## Ti₃TaSi₈ (Cm), Hf incorporated on the Ti sublattice (site 1 of 2), 1-in-6 replacement
PBE results
remark: doubtful: it includes the strain energy of another functional's geometry
substitution energy E_sub: 0.12 eV

## CdSbSe₃, sheet
PBE results
VBM depth below vacuum: 5.67 eV